{"formula": "Zr₂Ta₃ intermetallic", "sg": "R3̄m", "case": "(0001) surface, 4.9 Å slab", "xc": "DFT-PBE", "N(E) within ~0.2 eV of EF [states/eV per atom]": 1.905}